Simulation summary

Ca₂Au₂Pb (space group P4/mbm, no. 127) / r²SCAN / formation energy from the elements -0.77 eV atom⁻¹
K₂HfSi₃O₉·H₂O (space group P2₁2₁2₁, no. 19), (010) face / r²SCAN / valence band maximum below the vacuum level 6.32 eV
ZnBeS₂ (space group Pmc2₁, no. 26) / r²SCAN / crystal density 3.41 g/cm3 / decomposition energy (negative if stable) 26 meV per atom / energy of cohesion 3.87 eV atom⁻¹
Ca₄SnO₆ (space group R3̄c, no. 167) / HSE06 / net magnetic moment μ 0.00 μB per atom
Ca₂LuO₂N (space group I4/mmm, no. 139) / r²SCAN / formation energy from the elements -2.79 eV atom⁻¹
tetragonal V₂O(PO₄) / r2SCAN+U / formation energy from the elements -2.52 eV atom⁻¹
Sn₄Sb₃ (space group R3̄m, no. 166) / r²SCAN / formation energy from the elements 0.02 eV atom⁻¹
Ga₃Al₅O₁₂ (space group Pm, no. 6) / HSE06 / average volume per atom 9.7 Å³ per atom
Rb₄O (space group Cmmm, no. 65) / optB86b-vdW / formation energy from the elements -0.66 eV atom⁻¹
rhombohedral GeSe (space group R3m), temperature: 600, bands: hse06, carriers: holes, doping: 19 / strained cells' levels (r2SCAN, without spin-orbit coupling) / deformation potential E_def of the valence band 4.4 eV
LiAlP₂S₆ (space group P3̄1c, no. 163) / HSE06+D3 / computed minimum direct energy gap 3.57 eV / crystal density 2.58 g/cm3 / decomposition energy (negative if stable) 30 meV per atom
Si₃₁C₃₃ (space group P4̄3m, no. 215), temperature: 300 / r²SCAN / maximum directional lattice thermal conductivity at 300 K from the Boltzmann transport equation with r2SCAN 267.16 W/m·K / isotopically pure average lattice thermal conductivity at 300 K (r2SCAN, BTE) 288.67 W/m·K / 4ph scattering rate Γ_4ph normalised by the total rate for heat-carrying modes at 300 K (BTE with r2SCAN force constants) 1.3 % / phonon mean-free-path at a normalised accumulated thermal conductivity of 0.5 at 300 K (Peierls–Boltzmann equation, r²SCAN) 579.2 nm / lattice thermal conductivity along the a axis at 300 K from the Boltzmann transport equation with r2SCAN 267.16 W/m·K / lattice contribution to the thermal conductivity along b at 300 K (Boltzmann transport, r2SCAN meta-GGA) 267.16 W/m·K
Ca₃N₂ (space group C2/m, no. 12) / r²SCAN / bulk modulus B0 75 GPa
RuO₂H (space group P2₁, no. 4) / r2SCAN+DMFT at 600 K / change in resistivity ρ on lowering the assumed scattering rate from Γ to Γ/10 78 %
GaN (space group P4₂/mnm, no. 136) / r²SCAN / lattice thermal conductivity along the a axis at 300 K from the Boltzmann transport equation with r2SCAN 138.32 W/m·K / lattice contribution to the thermal conductivity along b at 300 K (Boltzmann transport, r2SCAN meta-GGA) 138.32 W/m·K / lattice thermal conductivity along the c axis at 300 K (BTE, r2SCAN) 198.89 W/m·K / phonon mean-free-path at a normalised accumulated thermal conductivity of 0.5 at 300 K (Peierls–Boltzmann equation, r²SCAN) 766.8 nm / isotopically pure average lattice thermal conductivity at 300 K (r2SCAN, BTE) 170.56 W/m·K / 4ph scattering rate Γ_4ph normalised by the total rate for heat-carrying modes at 300 K (BTE with r2SCAN force constants) 4.4 %; vs measured: GaN (wurtzite, P63mc): thermal conductivity 215 W/(m K) (in the basal plane, low defect density, natural isotopes), thermal conductivity 225 W/(m K) (along c, low defect density, natural isotopes)
BaCu₂O₄ (space group P4/mnc, no. 128) / r2SCAN+U / crystal density 4.95 g/cm3